Computed values

| Crystal | Symmetry | Theory | Result |
|---|---|---|---|
| ReTl2Br4Cl2 | C2/m, No. 12 | r2SCAN+rVV10 | principal component of the electric field gradient at the bromine site 27.8 ×10²¹ V/m²; EFG asymmetry (Br) 0.11; magnitude of the Br quadrupole coupling constant 207 MHz; highest nuclear quadrupole resonance frequency of bromine 104 MHz; principal component of the electric field gradient at the chlorine site 13.2 ×10²¹ V/m²; EFG asymmetry (Cl) 0.00 |
| Bi2ZnCa | I4/mmm, No. 139 | r2SCAN+rVV10 | principal component of the electric field gradient at the calcium site 0.40 ×10²¹ V/m²; EFG asymmetry (Ca) 0.00; magnitude of the Ca quadrupole coupling constant 0.399 MHz; highest nuclear quadrupole resonance frequency of calcium 0.085 MHz; principal component of the electric field gradient at the zinc site -1.48 ×10²¹ V/m²; EFG asymmetry (Zn) 0.00 |
| Ru4Nb3Zr | Pmmm, No. 47 | r²SCAN | principal component of the electric field gradient at the zirconium site -1.71 ×10²¹ V/m²; EFG asymmetry (Zr) 0.78; magnitude of the Zr quadrupole coupling constant 7.27 MHz; highest nuclear quadrupole resonance frequency of zirconium 1.99 MHz |
| Pd3Zr2Si4 | Cmce, No. 64 | r²SCAN | principal component of the electric field gradient at the zirconium site -7.07 ×10²¹ V/m²; EFG asymmetry (Zr) 0.57; magnitude of the Zr quadrupole coupling constant 30.1 MHz; highest nuclear quadrupole resonance frequency of zirconium 8.54 MHz |
| CaBa3F8 | I4/mmm, No. 139 | r²SCAN | principal component of the electric field gradient at the calcium site 0.026 ×10²¹ V/m²; EFG asymmetry (Ca) 0.00; magnitude of the Ca quadrupole coupling constant 0.026 MHz; highest nuclear quadrupole resonance frequency of calcium 0.006 MHz; principal component of the electric field gradient at the fluorine site 1.36 ×10²¹ V/m²; EFG asymmetry (F) 0.24 |
| Tl8I4Br3F | C2/m, No. 12 | r2SCAN+rVV10 | principal component of the electric field gradient at the fluorine site -1.73 ×10²¹ V/m²; EFG asymmetry (F) 0.14 |
| CsGaBP2O9H | P21/c, No. 14 | r²SCAN | principal component of the electric field gradient at the cesium site 5.78 ×10²¹ V/m²; EFG asymmetry (Cs) 0.78; magnitude of the Cs quadrupole coupling constant 0.479 MHz; highest nuclear quadrupole resonance frequency of cesium 0.096 MHz; principal component of the electric field gradient at the gallium site -2.19 ×10²¹ V/m²; EFG asymmetry (Ga) 0.65 |
| CuGd2O4 | Cmce, No. 64 | r²SCAN | principal component of the electric field gradient at the gadolinium site -6.53 ×10²¹ V/m²; EFG asymmetry (Gd) 0.84; magnitude of the Gd quadrupole coupling constant 201 MHz; highest nuclear quadrupole resonance frequency of gadolinium 111 MHz; principal component of the electric field gradient at the copper site -2.91 ×10²¹ V/m²; EFG asymmetry (Cu) 0.06 |
| Zr4RhCu | I422 | r²SCAN | principal component of the electric field gradient at the copper site -0.89 ×10²¹ V/m²; EFG asymmetry (Cu) 0.00; magnitude of the Cu quadrupole coupling constant 4.74 MHz; highest nuclear quadrupole resonance frequency of copper 2.37 MHz |
| Hg2SeIBr | C2/m, No. 12 | r2SCAN+rVV10 | principal component of the electric field gradient at the selenium site -20.7 ×10²¹ V/m²; EFG asymmetry (Se) 0.59; principal component of the electric field gradient at the iodine site 45.2 ×10²¹ V/m²; EFG asymmetry (I) 0.54; magnitude of the I quadrupole coupling constant 753 MHz; highest nuclear quadrupole resonance frequency of iodine 215 MHz |
| Ru3Ti2Hf | P4/mmm, No. 123 | r²SCAN | principal component of the electric field gradient at the hafnium site 0.79 ×10²¹ V/m²; EFG asymmetry (Hf) 0.00; magnitude of the Hf quadrupole coupling constant 64.1 MHz; highest nuclear quadrupole resonance frequency of hafnium 13.7 MHz; principal component of the electric field gradient at the titanium site -0.27 ×10²¹ V/m²; EFG asymmetry (Ti) 0.00 |
| V2CSb | P63/mmc, No. 194 | r²SCAN | principal component of the electric field gradient at the vanadium site -0.29 ×10²¹ V/m²; EFG asymmetry (V) 0.00; magnitude of the V quadrupole coupling constant 0.369 MHz; highest nuclear quadrupole resonance frequency of vanadium 0.079 MHz; principal component of the electric field gradient at the carbon site 0.19 ×10²¹ V/m²; EFG asymmetry (C) 0.00 |
| VCrAsO6 | P42nm, No. 102 | r2SCAN+U | principal component of the electric field gradient at the chromium site 1.12 ×10²¹ V/m²; EFG asymmetry (Cr) 0.87; magnitude of the Cr quadrupole coupling constant 4.07 MHz; highest nuclear quadrupole resonance frequency of chromium 2.28 MHz; principal component of the electric field gradient at the vanadium site 9.48 ×10²¹ V/m²; EFG asymmetry (V) 0.10 |
| La4Ru2Ag5 | P2/m | r²SCAN | principal component of the electric field gradient at the ruthenium site -6.75 ×10²¹ V/m²; EFG asymmetry (Ru) 0.13; magnitude of the Ru quadrupole coupling constant 75.1 MHz; highest nuclear quadrupole resonance frequency of ruthenium 22.5 MHz |
| C5H8N2O4S | P21/c | r2SCAN+rVV10 | principal component of the electric field gradient at the sulfur site 4.97 ×10²¹ V/m²; EFG asymmetry (S) 0.35; magnitude of the S quadrupole coupling constant 8.34 MHz; highest nuclear quadrupole resonance frequency of sulfur 4.25 MHz |
| C3H9B3Cl9N3Si3 | R3c, No. 161 | r2SCAN+rVV10 | principal component of the electric field gradient at the silicon site -6.01 ×10²¹ V/m²; EFG asymmetry (Si) 0.05; principal component of the electric field gradient at the boron site 3.10 ×10²¹ V/m²; EFG asymmetry (B) 0.02; magnitude of the B quadrupole coupling constant 3.04 MHz; highest nuclear quadrupole resonance frequency of boron 1.52 MHz |
| Zn2Ir | I4/mmm, No. 139 | r²SCAN | principal component of the electric field gradient at the zinc site -0.50 ×10²¹ V/m²; EFG asymmetry (Zn) 0.00; magnitude of the Zn quadrupole coupling constant 1.46 MHz; highest nuclear quadrupole resonance frequency of zinc 0.439 MHz |
| InCs3O3 | P21/c, No. 14 | r2SCAN+rVV10 | principal component of the electric field gradient at the indium site 16.1 ×10²¹ V/m²; EFG asymmetry (In) 0.26; magnitude of the In quadrupole coupling constant 301 MHz; highest nuclear quadrupole resonance frequency of indium 49.9 MHz |
| PdNi3Ti2ZrAs4 | Pm, No. 6 | r²SCAN | principal component of the electric field gradient at the zirconium site 5.04 ×10²¹ V/m²; EFG asymmetry (Zr) 0.81; magnitude of the Zr quadrupole coupling constant 21.5 MHz; highest nuclear quadrupole resonance frequency of zirconium 5.86 MHz |
| Sr2YbCu2O4Cl2 | I4/mmm | r2SCAN+U | principal component of the electric field gradient at the chlorine site -0.42 ×10²¹ V/m²; EFG asymmetry (Cl) 0.06; magnitude of the Cl quadrupole coupling constant 0.839 MHz; highest nuclear quadrupole resonance frequency of chlorine 0.420 MHz |
| ZrMgY | Pmmn, No. 59 | r²SCAN | principal component of the electric field gradient at the zirconium site -7.45 ×10²¹ V/m²; EFG asymmetry (Zr) 0.77; magnitude of the Zr quadrupole coupling constant 31.7 MHz; highest nuclear quadrupole resonance frequency of zirconium 8.71 MHz |
| InPd12Mg3 | P4/mmm, No. 123 | r²SCAN | principal component of the electric field gradient at the indium site -0.41 ×10²¹ V/m²; EFG asymmetry (In) 0.00; magnitude of the In quadrupole coupling constant 7.70 MHz; highest nuclear quadrupole resonance frequency of indium 1.28 MHz |
| Pd3TaTi4 | Pmmm, No. 47 | r²SCAN | principal component of the electric field gradient at the tantalum site 19.0 ×10²¹ V/m²; EFG asymmetry (Ta) 0.92; magnitude of the Ta quadrupole coupling constant 1456 MHz; highest nuclear quadrupole resonance frequency of tantalum 284 MHz |
| U3InNa3Se8 | R-3m, No. 166 | r2SCAN+rVV10 | principal component of the electric field gradient at the sodium site 0.16 ×10²¹ V/m²; EFG asymmetry (Na) 0.74; magnitude of the Na quadrupole coupling constant 0.396 MHz; highest nuclear quadrupole resonance frequency of sodium 0.215 MHz; principal component of the electric field gradient at the indium site -0.90 ×10²¹ V/m²; EFG asymmetry (In) 0.00 |
| Sr3NiAs2 | Pnma | r2SCAN+rVV10 | principal component of the electric field gradient at the nickel site 13.4 ×10²¹ V/m²; EFG asymmetry (Ni) 0.19; magnitude of the Ni quadrupole coupling constant 52.3 MHz; highest nuclear quadrupole resonance frequency of nickel 26.3 MHz |
| YH2Br | P-3m1, No. 164 | r2SCAN+rVV10 | principal component of the electric field gradient at the yttrium site 2.99 ×10²¹ V/m²; EFG asymmetry (Y) 0.00; principal component of the electric field gradient at the bromine site 4.25 ×10²¹ V/m²; EFG asymmetry (Br) 0.00; magnitude of the Br quadrupole coupling constant 31.7 MHz; highest nuclear quadrupole resonance frequency of bromine 15.9 MHz |
| Np2AcLiN4 | Cmcm, No. 63 | r²SCAN | principal component of the electric field gradient at the lithium site 0.04 ×10²¹ V/m²; EFG asymmetry (Li) 0.42; magnitude of the Li quadrupole coupling constant 0.040 MHz; highest nuclear quadrupole resonance frequency of lithium 0.021 MHz; principal component of the electric field gradient at the actinium site -10.4 ×10²¹ V/m²; EFG asymmetry (Ac) 0.26 |
| Co2LaB2N | I4/mmm, No. 139 | r²SCAN | principal component of the electric field gradient at the nitrogen site 2.06 ×10²¹ V/m²; EFG asymmetry (N) 0.00; magnitude of the N quadrupole coupling constant 1.02 MHz; highest nuclear quadrupole resonance frequency of nitrogen 0.763 MHz |
| GaPtNi4 | Imma, No. 74 | r²SCAN | principal component of the electric field gradient at the gallium site -7.90 ×10²¹ V/m²; EFG asymmetry (Ga) 0.77; magnitude of the Ga quadrupole coupling constant 32.7 MHz; highest nuclear quadrupole resonance frequency of gallium 17.9 MHz |
| CrInNa2F8 | Cmmm, No. 65 | r2SCAN+U | principal component of the electric field gradient at the sodium site 0.72 ×10²¹ V/m²; EFG asymmetry (Na) 0.51; magnitude of the Na quadrupole coupling constant 1.80 MHz; highest nuclear quadrupole resonance frequency of sodium 0.939 MHz; principal component of the electric field gradient at the indium site 15.9 ×10²¹ V/m²; EFG asymmetry (In) 0.89 |
| Ca2NaCl5 | Cmcm, No. 63 | r2SCAN+rVV10 | principal component of the electric field gradient at the sodium site 0.113 ×10²¹ V/m²; EFG asymmetry (Na) 0.22; magnitude of the Na quadrupole coupling constant 0.285 MHz; highest nuclear quadrupole resonance frequency of sodium 0.144 MHz; principal component of the electric field gradient at the calcium site 0.93 ×10²¹ V/m²; EFG asymmetry (Ca) 0.96 |
| AlSiTe3 | P-31m, No. 162 | r2SCAN+rVV10 | principal component of the electric field gradient at the aluminum site -0.119 ×10²¹ V/m²; EFG asymmetry (Al) 0.00; magnitude of the Al quadrupole coupling constant 0.422 MHz; highest nuclear quadrupole resonance frequency of aluminum 0.126 MHz; principal component of the electric field gradient at the silicon site -2.98 ×10²¹ V/m²; EFG asymmetry (Si) 0.00 |